Simulation summary

PBE gives the (010) surface of Al2O3 [Pnnm] (19.4 Å film) a nearest-neighbor distance averaged over all atoms of 1.728 Å, a film thickness (nucleus to nucleus) of 18.86 Å and a shortest interatomic contact of 1.686 Å.